First-principles data

monoclinic SrCa₅Ga₄P₈ in C2, monoclinic
functional: MACE-MPA-0+D3(BJ) (machine-learned potential)
E_form: -0.91 eV atom⁻¹

orthorhombic RhSn₄ in Ccce, orthorhombic
functional: GGA-PBEsol
E_form: -0.32 eV atom⁻¹

cubic Cs₂AgPbCl₆ in Fm3̄m, cubic
functional: GGA-PBEsol
E_form: -1.37 eV atom⁻¹

triclinic LaNiCu₂ in P1̄, triclinic
functional: GGA-PBEsol
E_form: -0.20 eV atom⁻¹

tetragonal Ti₂NiPtAl₁₀ in I4/mmm, tetragonal
functional: HSE
E_form: -0.53 eV atom⁻¹

YLuInSc3Pd6 in Imm2
functional: vdW-DF-cx
remark: doubtful: it includes the strain energy of another functional's geometry
E_form: -0.84 eV atom⁻¹

orthorhombic Y₄Co₃Ga in Pmm2, orthorhombic
functional: r²SCAN
remark: doubtful
E_form: -0.25 eV atom⁻¹

BaSn2Ge in I-42m
functional: MS-PBEl
remark: doubtful: it includes the strain energy of another functional's geometry
E_form: -0.42 eV atom⁻¹